Computed values

gallium aluminum nitride (Ga<sub>3</sub>AlN<sub>4</sub>) in No. 121, -1.5% uniaxial strain along [001] by GFN1-xTB (tight binding) => energy relative to the unstrained cell 0.883 meV/atom, uniaxial stress, positive in tension -1.471 GPa
SnSe<sub>2</sub>O<sub>6</sub> in No. 14, -1.2% biaxial strain in the (100) plane by r2SCAN => energy relative to the unstrained cell 0.707 meV/atom, mean in-plane stress, positive in tension -0.661 GPa
GaAl2PAs2 in I-4m2, +2% uniaxial strain along [001] by GFN1-xTB (tight binding) => energy relative to the unstrained cell 1.604 meV/atom, uniaxial stress, positive in tension 1.194 GPa
Hf<sub>2</sub>GeS<sub>4</sub>Se<sub>2</sub> in No. 8, -1% uniaxial strain along [010] by SevenNet-0+D3(BJ) (machine-learned potential) => energy relative to the unstrained cell 0.640 meV/atom, uniaxial stress, positive in tension -0.954 GPa